the step in which adsorbed CH3CC and adsorbed O react to give adsorbed CH2CC and adsorbed OH on Ru(0001) was studied in optB88-vdW//rev-vdW-DF2 (remark: the same calculation in rev-vdW-DF2 missed its lab check), where its energy barrier measured from the isolated adsorbed reactants equals 1.51 eV.
Within DFT-PBEsol, the band of the twist of CH2 bonded to C and N (mixed with the rock of CH3 bonded to C; the lower in wavenumber of 2 such; 2 modes per cell) at the reacting site after the step O-H* + Hf(NEtMe)4 → O-Hf(NEtMe)3* + HNEtMe on dimerized Ge(100)-(2×1) slab with one Ge–OH and one Ge–H bond per dimer (all Ge–OH on the same side of the row) (cell covering 1.3 square nanometres) (remark: the product may have lower forms) is found to have an intensity-weighted band center in the harmonic approximation of 1230 1/cm.